{"compound": "Li2B2S5", "space_group": "Cmme", "system": "temperature: 300", "method": "Boltzmann equation in PET-MAD, on a structure that the potential relaxed and DFT didn't", "proportion of lattice thermal conductivity due to interband phonon tunnelling at 300 K (Boltzmann transport, machine-learned interatomic potential) [%]": 14, "proportion of heat-carrying phonon scattering due to 4-phonon interactions at 300 K (Peierls-Boltzmann equation, machine-learning force field) [%]": 13, "thermal-conductivity-weighted median phonon mean free path at 300 K from the BTE with a machine-learning interatomic potential [nm]": 8.8}
{"compound": "Na₂PbO₃", "space_group": "C2/m, monoclinic", "system": "temperature: 300", "method": "Boltzmann equation in PET-MAD, on a structure that the potential relaxed and DFT didn't", "proportion of lattice thermal conductivity due to interband phonon tunnelling at 300 K (Boltzmann transport, machine-learned interatomic potential) [%]": 8, "proportion of heat-carrying phonon scattering due to 4-phonon interactions at 300 K (Peierls-Boltzmann equation, machine-learning force field) [%]": 7, "thermal-conductivity-weighted median phonon mean free path at 300 K from the BTE with a machine-learning interatomic potential [nm]": 25.6}
{"compound": "NaCa₃SiAs", "space_group": "R3m, rhombohedral", "system": "temperature: 300", "method": "Boltzmann equation in PET-MAD, on a structure that the potential relaxed and DFT didn't", "proportion of lattice thermal conductivity due to interband phonon tunnelling at 300 K (Boltzmann transport, machine-learned interatomic potential) [%]": 5, "proportion of heat-carrying phonon scattering due to 4-phonon interactions at 300 K (Peierls-Boltzmann equation, machine-learning force field) [%]": 7, "thermal-conductivity-weighted median phonon mean free path at 300 K from the BTE with a machine-learning interatomic potential [nm]": 26.2}
{"compound": "YBO3", "space_group": "C2/c", "system": "temperature: 300, grain: 20", "method": "Boltzmann equation in PET-MAD, on a structure that the potential relaxed and DFT didn't", "proportion of lattice thermal conductivity due to interband phonon tunnelling at 300 K (Boltzmann transport, machine-learned interatomic potential) [%]": 7, "proportion of heat-carrying phonon scattering due to 4-phonon interactions at 300 K (Peierls-Boltzmann equation, machine-learning force field) [%]": 3, "thermal-conductivity-weighted median phonon mean free path at 300 K from the BTE with a machine-learning interatomic potential [nm]": 50.4, "κl,avg (grain size 20 nm, 300 K, MLIP-BTE) [W/m·K]": 2.38}
{"compound": "arsenopyrite-type FeSbS", "system": "temperature: 300", "method": "Boltzmann equation in PET-MAD, on a structure that the potential relaxed and DFT didn't", "proportion of lattice thermal conductivity due to interband phonon tunnelling at 300 K (Boltzmann transport, machine-learned interatomic potential) [%]": 1, "proportion of heat-carrying phonon scattering due to 4-phonon interactions at 300 K (Peierls-Boltzmann equation, machine-learning force field) [%]": 2, "thermal-conductivity-weighted median phonon mean free path at 300 K from the BTE with a machine-learning interatomic potential [nm]": 97.4}
{"compound": "K2GeTeO6", "space_group": "R3", "system": "temperature: 300", "method": "Boltzmann equation in PET-MAD, on a structure that the potential relaxed and DFT didn't", "proportion of lattice thermal conductivity due to interband phonon tunnelling at 300 K (Boltzmann transport, machine-learned interatomic potential) [%]": 4, "proportion of heat-carrying phonon scattering due to 4-phonon interactions at 300 K (Peierls-Boltzmann equation, machine-learning force field) [%]": 5, "thermal-conductivity-weighted median phonon mean free path at 300 K from the BTE with a machine-learning interatomic potential [nm]": 35.7}
{"compound": "K₂Pd₃S₄", "space_group": "Fddd, orthorhombic", "system": "temperature: 300", "method": "Boltzmann equation in PET-MAD, on a structure that the potential relaxed and DFT didn't", "proportion of lattice thermal conductivity due to interband phonon tunnelling at 300 K (Boltzmann transport, machine-learned interatomic potential) [%]": 14, "proportion of heat-carrying phonon scattering due to 4-phonon interactions at 300 K (Peierls-Boltzmann equation, machine-learning force field) [%]": 17, "thermal-conductivity-weighted median phonon mean free path at 300 K from the BTE with a machine-learning interatomic potential [nm]": 4.8}
{"compound": "Sc6MoO12", "space_group": "R-3", "system": "temperature: 300", "method": "Boltzmann equation in PET-MAD, on a structure that the potential relaxed and DFT didn't", "proportion of lattice thermal conductivity due to interband phonon tunnelling at 300 K (Boltzmann transport, machine-learned interatomic potential) [%]": 23, "proportion of heat-carrying phonon scattering due to 4-phonon interactions at 300 K (Peierls-Boltzmann equation, machine-learning force field) [%]": 9, "thermal-conductivity-weighted median phonon mean free path at 300 K from the BTE with a machine-learning interatomic potential [nm]": 16.0}